DFT results

## FeRh3Al2 in P4/mmm, -2.4% biaxial strain in the (001) plane
DFT (PBEsol) results
computed E_gap: 0.0 eV

## Ag2CuF4 in Cmce
SCAN results
computed E_gap: 1.1 eV

## Hf3Ta4N7 in C2/m
vdW-DF-C09 results
computed E_gap: 0.0 eV

## K2InSbI6 in R3
revM06 results
computed E_gap: 2.7 eV

## Ga2STe2 in Imm2, +1.5% biaxial strain in the (100) plane
DSH results
computed E_gap: 2.7 eV

## scandium sesquitelluride in Fddd, +1% biaxial strain in the (100) plane
HSE06 hybrid DFT results
computed E_gap: 0.7 eV

## Sc8C2N2Se3S in C2/m, -3% biaxial strain in the (001) plane
r2SCAN meta-GGA results
computed E_gap: 0.0 eV

## MgNiO2 in P4/mmm
r2SCAN meta-GGA results
remark: doubtful
computed E_gap: 0.7 eV

## Sc2Hf5ZrN8 in I4/mmm
HSE06 hybrid DFT results
computed E_gap: 0.0 eV

## 36H-carborundum, +1.5% uniaxial strain along [0001]
HSE06 hybrid DFT results
computed E_gap: 2.7 eV
measured: unstrained SiC (phase not stated): band gap = 3.0 eV (indirect)

## Pb4MgSe2Te3 in I4mm
r2SCAN meta-GGA results
computed E_gap: 0.8 eV

## ZrSeTe in P-1
r²SCAN+D3(BJ) results
computed E_gap: 0.0 eV